First-principles data

pristine Ir(111), surface Ir atom (bonded to 9 Ir, and to C of the adsorbate; 0.1 Å above the adsorbate-free surface's top heavy atom; one of 2 alike) beside intact adsorbed CH2, coverage 0.98 × 10¹⁴ cm⁻² by r2SCAN+rVV10 (remark: at best metastable, as a reacted form is lower) => shortest Ir–Ir bond 2.70 angstrom, maximum Ir–Ir bond length 2.78 angstrom, distance from surface Ir to the bonded C atom of the adsorbate 2.06 angstrom